| Formula | Space group | Functional | Bulk modulus K [GPa] |
|---|---|---|---|
| Zr3MoZn2 | Cmmm | r2SCAN meta-GGA | 121 |
| Pt4GaSn | P4/mmm | DFT (PBEsol) | 181 |
| Mo5Cr3N8 | P3m1 | PET-OMat-S (machine-learned potential) | 298 |
| RbTiSe2 | C2/c | SevenNet-0 (machine-learned potential) | 10 |
| PbSnPo2 | R-3m | PET-MAD-S 1.6 (machine-learned potential) | 39 |
| C4N2H12Cl | P2_1/c | DFT (PBEsol) | 11 |
| ordered In0.25Al0.75P | Pmm2 | DFT (PBEsol) | 81 |
| Y3Au4Ga2 | C2/m | DFT (PBEsol) | 103 |
| MoRh2Cu | I4/mmm | r2SCAN meta-GGA | 263 |
| Ni5PdFe2 | I4/mmm | PET-OMat-S (machine-learned potential) | 164 |
| Mn4FeNi5 | P4/mmm | DFT (PBEsol) | 178 |
| Pb2SnSeTe2 | P3m1 | DFT (PBEsol) | 48 |